DFT results

Crystal & Symmetry & Theory & Result \\
\hline
Au$_4$InSn$_2$Bi & I4/mmm & DFT-r2SCAN & enthalpy of formation -0.09 eV atom⁻¹ \\
Sr$_2$Mg$_6$Zn & C2/m & DFT-r2SCAN & elastic constant C$_{44}$ 17.3 GPa; elastic constant C$_{55}$ 17.2 GPa; elastic constant C$_{66}$ 16.5 GPa; elastic constant C$_{15}$ 0.8 GPa; elastic constant C$_{25}$ 0.8 GPa; elastic constant C$_{35}$ -2.1 GPa \\
LaNiCu2 & Cmcm & DFT-r2SCAN & enthalpy of formation -0.18 eV atom⁻¹ \\
Mn2Pd4SnSb & R-3m & DFT-r2SCAN & density of states at the Fermi level with spin-orbit coupling 0.40 per eV per atom \\
VRh$_2$Ir$_8$ & C2/m & DFT-r2SCAN & spectral reflectance R(λ) at 450 nm 74 %; spectral reflectance R(λ) at 550 nm 74 %; spectral reflectance R(λ) at 633 nm 75 %; spectral reflectance R(λ) at 650 nm 76 % \\
ScCrRh$_4$Ga$_2$ & P4/mmm & DFT-r2SCAN & shear elastic modulus 82.7 GPa; modulus of elasticity in tension 217 GPa; Poisson ratio (ν) 0.31; ρ$_{calc}$ 9.48 g/cm3; K 193 GPa; Ranganathan–Ostoja-Starzewski anisotropy index 0.40 \\
Rb3MgCd2Br9 & P-3m1 & r2SCAN+rVV10 shifted to the HSE06 gap & calculated energy difference ΔE (absorption onset minus band gap) 0.46 eV; direct absorption edge (α = 10 μm⁻¹) 5.39 eV; direct optical absorption coefficient α at λ = 589 nm 0.00 per μm; maximum theoretical PV efficiency for a 0.5-micrometer-thick absorber (direct absorption only) 3.5 % \\
C20H26FNO2 & P1 & r2SCAN+rVV10 & volume per atom 8.6 Å^3/atom \\